Simulation summary

Within PBEsol, Au3 Cs3 P2 (space group No. 166) (remark: doubtful) is found to have a mean high-frequency relative permittivity of 7.462 and a n_avg (long-wavelength limit, mean over directions) of 2.732. Within PBEsol, Ga2 S1 Se1 Te2 Zn1 (space group No. 1) (-0.8% biaxial strain in the (100) plane) (remark: doubtful) is found to have a mean high-frequency relative permittivity of 9.259 and a n_avg (long-wavelength limit, mean over directions) of 3.043.